Computed values

hybrid DFT (HSE06) gives SnIn2Cu2Sb (No. 160) a bulk elastic modulus of 66 GPa.
vdW-DF-C09 predicts that Pb3RhBa (No. 107) has a volume per atom of 28.9 A^3/atom.
DFT (r2SCAN) predicts that Sn2KAs2 (No. 166) has a density ρ of 4.960 g cm⁻³, an average distance from each atom to its closest neighbor of 2.833 Å, a lattice parameter a of 4.078 Å, a c-axis length of 29.73 Å and a ⟨d⟩ from the K site to its 6 NNs of 3.360 Å.
MS-PBEl gives Hf3SiO8 (No. 121) a volume per atom of 10.6 A^3/atom.